At the r2SCAN+rVV10 level, the reaction WF5* → WF4* + F* (further dissociation; following WF6 → WF5* + F*; the grafted W is bonded to one Ge of the surface) on bare Ge(100), with buckled dimers (p(2×2)) (surface cell area 1.28 nm²) shows a d(F–Ge) at the TS (bond formed) of 1.85 Å, a transition-state interatomic distance of the W–F bond broken in the reaction of 2.60 Å and a lower bound on the magnitude of the imaginary frequency at the transition state of 101 cm⁻¹.